r2SCAN with semicore states run on a-InGaZnO (In:Ga:Zn = 1:3:6), Ga atom (bonded to 4 O at 1.82 to 1.86 Å), pristine, quenched model 6 (remark: such values missed their lab check; a learned potential made the glass) finished: C_Q (e²qQ/h) of ⁷¹Ga = 15.4 MHz